compound  symmetry  theory  result
hexagonal Ca₃Ge₂In₄  P6̄2m, hexagonal  r2SCAN meta-GGA  product of resistivity and electron mean free path along the least favourable axis 23.8 ×10⁻¹⁶ Ω m²
tetragonal In₄Rh₂Ru  I4/mmm, tetragonal  r2SCAN meta-GGA  imaginary part of the interband dielectric function at 3 eV 7.3; imaginary part of the interband dielectric function at 5 eV 8.2
monoclinic Sc₂Se₆Tl₂U  C2/m, monoclinic  r2SCAN+rVV10  absolute local spin moment on U including SOC 1.84 Bohr magnetons; net spin moment with SOC 1.89 μB per formula unit
BaGeS3  P21/c  r2SCAN+rVV10  CBM effective mass 0.60 m_0
orthorhombic Br₂LuS₂Tm  Pmm2, orthorhombic  r2SCAN+rVV10  d_NN(Lu–S) 2.66 angstrom; d_NN(Tm–S) 2.66 angstrom; d_NN(Lu–Br) 2.75 angstrom; d_NN(Tm–Br) 2.76 angstrom
orthorhombic In₃La₈Sn  Pmmn, orthorhombic  r2SCAN meta-GGA  n(La 5d) per atom summed over filled states 2.2; band center ε_5d − E_F of occupied La states -1.24 eV; n(La 4f) per atom summed over filled states 0.1; band center ε_4f − E_F of occupied La states -0.82 eV; n(In 5s) per atom summed over filled states 1.2; band center ε_5s − E_F of occupied In states -5.15 eV
monoclinic Au₃PtSn₆  P2₁/c, monoclinic  r2SCAN meta-GGA  n(Sn 5p) per atom summed over filled states 2.5; band center ε_5p − E_F of occupied Sn states -3.35 eV
orthorhombic Al₁₀Fe₂Yb  Cmcm, orthorhombic  r2SCAN meta-GGA  principal EFG component V_zz at the Fe site 1.52 ×10²¹ V/m²; η_Q(Fe) 0.18
VOSe  P3m1  r2SCAN meta-GGA  mean local plus induced spin moment per V atom 1.18 Bohr magnetons
orthorhombic Nb₃NiRu₂  Cmmm, orthorhombic  r2SCAN meta-GGA  imaginary part of the interband dielectric function at 0.5 eV 102; imaginary part of the interband dielectric function at 0.75 eV 71; imaginary part of the interband dielectric function at 1 eV 54; imaginary part of the interband dielectric function at 1.25 eV 43; imaginary part of the interband dielectric function at 1.5 eV 36; imaginary part of the interband dielectric function at 2 eV 30
tetragonal Sc₂SnY  P4/mmm, tetragonal  r2SCAN meta-GGA  formation energy -0.47 eV atom⁻¹
triclinic C₁₂H₃₀O₂₄Sm₂  P1̄, triclinic  r2SCAN+rVV10  second-order elastic constant C44 10.0 GPa; second-order elastic constant C55 13.4 GPa; second-order elastic constant C66 9.2 GPa; second-order elastic constant C14 -2.6 GPa; second-order elastic constant C15 -6.1 GPa; second-order elastic constant C16 6.5 GPa